Calculated properties

Compound; Space group; System; Theory; Result; measured
Mg₃As₂Cl₁₂; P3; -; r2SCAN+rVV10; net magnetic moment 0.00 μB per atom; -
Ga₂Bi₃Te₃Br₉; Cm; -; r2SCAN+D4; net magnetic moment 0.00 μB per atom; -
Ba₂TlO₃F; P4/nmm; -; hybrid DFT (HSE06); theoretical band gap 1.17 eV; -
Hg₃K₂Se₄; Pnma; NM calculation; r2SCAN+rVV10; "density 6.35 g/cm³; cohesive energy 2.35 eV/atom"; Hg3K2Se4 (orthorhombic, Pbcn): density 6.42 g/cm³ (153 K, X-ray density)
Ba2MnCl6; Fm-3m; -; r2SCAN+U; volume 26.0 Å³ per atom; -
CuBi₂O₂Br₃; P4/nmm; -; vdW-DF3-opt2; net magnetic moment 0.00 μB per atom; -
Fe₂NaOF₅; Imm2; -; r2SCAN+U; net magnetic moment 0.00 μB per atom; -
CuZnO₂H₂F₂; Fdd2; -; r2SCAN+rVV10; "spin polarisation of a current along its best direction 0.0 %; largest altermagnetic splitting 0.00 eV; mean altermagnetic splitting 0.000 eV; lead of the best altermagnetic order over the best other -0.3 meV per magnetic atom"; -